First-principles data

interstitial O near the interface of amorphous La2O3 on amorphous SiO2, 4.4 Å into the amorphous La2O3 from interface 1, bonded to 2 La + 1 Si at charge +2, bonded to 2 La + 1 Si at charge -2
functional: r2SCAN meta-GGA
remark: one site in one model; a metastable level in HSE06; includes a wider rearrangement of the stack; the defect moves or rebonds away from this site; its depth differs with its charge; the same calculation in HSE06 missed its lab check
trap energy ET − EV for the -1/-2 transition, with respect to the a-La₂O₃ valence band: 0.39 eV